CCHCHCHC on CsCl-type RuSi(110) terminated by both Ru and Si by RPBE//rev-vdW-DF2 (remark: the same calculation in rev-vdW-DF2 missed its lab check) => formation energy (against CH4(g) and H2(g)) 8.25 eV
a-TiO2 slab with 4.1 surface OH per nm², reaction O-H* + Ru(EtCp)2 → O-Ru(EtCp)* + EtCpH (Ru(EtCp)2 = bis(ethylcyclopentadienyl)ruthenium) at a full inhibitor layer of pyridine (bound by pyridine + H* → C5H6N*; 1.4 per nm²), less one molecule per cell,, 1.46 nm² surface unit cell, gas-phase pressure of 10 Pa by transition-state theory on optB88-vdW//r²SCAN+rVV10 (remark: not checked against measurements; one patch of a glass that a learned potential made; with estimated vibrations) => Arrhenius activation energy of the reaction from the adsorbed state (250 °C) 1.57 eV, log10 of the rate constant of the reaction from the adsorbed state in s⁻¹ (250 °C) -2.2, log10 of the reverse rate constant in s⁻¹ (250 °C) 7.3, Arrhenius activation energy of desorption of the gaseous product (250 °C) 0.98 eV, log10 of the rate constant of desorption of the gaseous product in s⁻¹ (250 °C) 8.8, log10 of the reaction probability per collision (250 °C) -10.5
Ir(111) surface with a 1/4 ML (2×2) oxygen overlayer in fcc hollow sites, C atom (bonded to 3 H and Si; one of 3 alike) of intact adsorbed SiMe3(NMe2), coverage = 0.98/nm2 by r²SCAN on r²SCAN+rVV10 geometries (remark: at best metastable, as a reacted form is lower) => Bader charge of C (ground state) -0.80 e, Bader charge of C (with the core hole, counting its charge) -1.43 e, adsorbate's gain of Bader electrons with the core hole (which overstates the charge transfer) 0.37, range of the initial-state C 1s shifts over the like atoms (highest less lowest) 0.26 eV
beta-Ga2O3, F–N defect pair (FO–NO), charge +1, spin 1/2, on the O site with 3 Ga at a mean 1.91 Å and the O site with 3 Ga at a mean 1.87 Å, about C1 symmetry, nucleus: O with 3 Ga at 1.84 to 1.97 Å, 2.69 Å from the atom with the most spin by HSE06 hybrid DFT => net p spin on the atom (in its PAW sphere) 0.043 electrons
bare (0001)-oriented cobalt surface, ordered monolayer of the phosphonic acid C6H7O3P (R-PO(OH)2 → RPO3* + H2, R = phenyl), molecular coverage 3.81 nm⁻², 2 per periodic cell by r²SCAN+rVV10 on rev-vdW-DF2 geometries (remark: this kind of calculation missed its lab check; such changes were mostly too negative) => change in work function on coating -1.41 eV
H-passivated Si(100)-2×1 with each dimer atom bonded to one H, reaction Si-H* + TiBr4 → Si-TiBr3* + HBr, lateral cell area: 1.18 nm² by optB88-vdW//r²SCAN+rVV10 (remark: r2SCAN+rVV10 missed its lab check on barriers) => activation barrier (from the adsorbed state) 1.63 eV, transition-state energy (relative to the separated reactants) 1.10 eV
amorphous multicomponent oxide with In, Ga and Zn cations in a mole ratio of 1:3:2, Ga atom (bonded to 5 O; 3.77 Å from the defect) at an O vacancy holding one H (charge -1; as H on metal; the missing O was bonded to 2 In, 1 Ga and 1 Zn; nearest metals In at 2.0 Å, In at 2.2 Å, Ga at 2.2 Å, Zn at 2.3 Å and Ga at 3.5 Å) by HSE06 on r²SCAN geometries (remark: such values missed their lab check; a learned potential made the glass; metals trap two of the electrons, and in HSE06 such forms are almost never as stable as charge +1) => quadrupole coupling C_Q of ⁷¹Ga 23.5 MHz
gaseous AgH by PBE0-D3(BJ) => dipole moment 2.90 D, HOMO energy -6.82 eV, calculated HOMO-LUMO gap 4.75 eV, zero-point energy 10.5 kJ/mol, standard entropy at 298 K 205 J/(mol K), harmonic wavenumber of the strongest infrared band 1761 cm-1
isolated slab of 5 cation layers cleaved from bulk Fm-3m fluorite CeO2 parallel to (111), 7 H2O adsorbed on each surface per 51 Å² cell by LDA on r²SCAN+rVV10 geometries (remark: not checked against measurements) => energy relative to the bulk cubic (fluorite, Fm-3m) phase and free H2O at 0 K -435.9 meV per cation
polar o-Hf0.5Zr0.5O2 with 12.5% of the cations replaced by Sc and 3.12% of the O sites left vacant as compensation, zero stress, one Hf14Zr14Sc4O62 SQS supercell, coherent switching path through the t-phase by DFT (PBEsol) (remark: the same calculation in r2SCAN+rVV10 missed its lab check; real films switch at far lower fields) => intrinsic coercive field from the path's steepest slope (forward) 5.1 MV/cm, intrinsic coercive field from the path's steepest slope (backward) 4.9 MV/cm
interstitial H in amorphous In-Zn oxide (In:Zn = 1:2), mean over samples by HSE06 (relaxed in HSE06) + transition-state theory with r²SCAN prefactors (remark: a learned potential made the glass; the activation energy is too high, to judge by measurements) => log10 of the defect's diffusivity in cm²/s (at 100 °C, Fermi level at the conduction band minimum, with trapping at charge -1) -17.9, log10 of the defect's diffusivity in cm²/s (at 200 °C, Fermi level at the conduction band minimum, with trapping at charge -1) -14.3, log10 of the defect's diffusivity in cm²/s (at 300 °C, Fermi level at the conduction band minimum, with trapping at charge -1) -12.0, log10 of the defect's diffusivity in cm²/s (at 400 °C, Fermi level at the conduction band minimum, with trapping at charge -1) -10.4
SiH2* decomposition to SiH* + H* over Co/Si-terminated CoSi(100) with 12.8 atoms/nm² of predeposited silicon, simulation cell of 1.17 nm² in the surface plane by harmonic transition-state theory on optB88-vdW//rev-vdW-DF2 (remark: the same calculation in rev-vdW-DF2 missed its lab check on clean surfaces' barriers; the surface itself rearranges; the layer rearranges into a higher form than its reference, and a lower one may exist) => log10 of the backward rate constant in s⁻¹ (300 °C, per site at unit coverages) 9.5
amorphous multicomponent oxide with In, Ga and Zn cations in a mole ratio of 2:1:3, O atom (bonded to 1 In, 1 Ga and 1 Zn; 2.89 Å from the defect) at an O vacancy holding one H (charge +1; as H on metal; the missing O was bonded to 2 In, 1 Ga and 1 Zn; nearest metals In at 2.1 Å, In at 2.3 Å, Ga at 2.3 Å, Zn at 3.0 Å and Zn at 3.4 Å) by LAK on r²SCAN geometries (remark: such values missed their lab check; a learned potential made the glass) => quadrupole coupling C_Q of ¹⁷O 4.37 MHz
surface reaction SiBr3_ads → SiBr2_ads + Br_ads on single-crystal Mo(111) by r²SCAN+rVV10//rev-vdW-DF2 (remark: not checked against measurements) => reaction energy (each species adsorbed separately) -1.05 eV
W (110), bare, reaction Hf(OtBu)4 → C16H35HfO4* + H* (by C-H scission; Hf(OtBu)4 = tetrakis(tert-butoxo)hafnium), lateral cell area: 1.48 nm² by r²SCAN+rVV10 => Bader charge of the reacting W atom at the transition state 0.25 e, Bader charge of the reacting C atom at the transition state -0.25 e, Bader charge of the reacting H atom at the transition state -0.13 e
baddeleyite (ZrO2), C–Mg defect pair (CO–MgZr), charge +4, at a 3-fold site of O, C1 symmetry, local vibrational mode: the 2nd highest of 3 by RPBE at r²SCAN's lattice (remark: its lab check passed, but had no case like this) => harmonic wavenumber 1410 cm-1
clean (010) face of orthorhombic NiSi (Pnma, shortest axis b), surface Ni atom (bonded to 4 Si, and to Cl of the adsorbate; 0.2 Å above the adsorbate-free surface's top heavy atom) beside intact adsorbed TaCl5, coverage = 0.89/nm2 by PBEsol ΔSCF on r²SCAN+rVV10 geometries (remark: its lab check passed, but had no case like this; the thin slab distorts; the surface is metastable, as it has a lower form; its calibration, in a metal, may not carry over; at best metastable, as a reacted form is lower) => core-level Ni 2p3/2 binding energy (from the Fermi level, calibrated to one measured line) 852.89 eV
gaseous Rh(OH)2, name: dihydroxorhodium by r²SCAN-D4//ωB97X-D3(BJ) (remark: the doublet is spin-contaminated, so the true gap may differ much) => electronic energy of the doublet relative to the quartet 0.16 eV
one NH3 molecule on free-standing nanoporous monolayer h-BN (one six-atom ring removed, 6 rim atoms each terminated by one H) by r²SCAN+rVV10 (remark: the gas bonds to the opening on its way, and may stay there; the molecule can also react with the sheet) => zero-point correction to the energy relative to the free gas (at the transition state for passing through) 0.097 eV
gas-phase dissociative ionization e⁻ + RhCp(CO)(py) → RhCp(py) + CO⁺ + 2 e⁻, py: pyridine by ωB97M-V//ωB97X-D3(BJ) (remark: not checked against measurements) => thermochemical threshold energy at 0 K 15.46 eV
InGaZnO4 [P2/m], Al–vacancy defect pair (AlGa–VGa), Ga and Zn ordered in rows, charge -3, atom: O with 1 Al at 1.73 Å and 2 Zn at 1.88 to 2.01 Å, 1.7 Å from the defect by r2SCAN meta-GGA => Bader charge of O (ground state) -1.44 e, change in the Bader charge of O (from the perfect crystal) -0.14 e
reaction Mo((CH3)3CN)* → Mo(CH3C(CH2)(CH3)N)* + H* on Si-terminated hexagonal MoSi2(10-11) by RPBE//rev-vdW-DF2 => activation barrier from the adsorbed reactant 2.01 eV
the gas-phase dissociative electron attachment e⁻ + Si(NMe2)3(NEtMe) → Si(NMe2)3⁻ + NEtMe by ωB97M-V//ωB97X-D3(BJ) (remark: not checked against measurements) => thermochemical threshold energy at 0 K 3.19 eV
antipolar o-HfO2 (211) film (Pbca, freestanding, 5 cation layers thick), planes indexed using lattice constants 10.0, 5.2, 5.0 Å, after adsorption of 8 H2O on each face of the 89 Å² cell by r²SCAN+rVV10 (remark: this method missed its lab check) => surface energy (mean of both faces, relative to the crystal and free H2O at 0 K) -0.25 J/m², energy change from the bare film (per H2O taken up, negative if favorable) -1.320 eV